Calculated properties

Q: What does HISS give for an O vacancy near the interface of amorphous HfO2 on monolayer WS2 (at a depth of 3.2 Å in amorphous HfO2 from interface 1, 3-fold coordinated by Hf) (remark: one site in one model; one charge is only metastable; the same calculation in HSE06 missed its lab check)?
A: The ε(+1/0) − E_VBM (monolayer WS2) is 2.83 eV.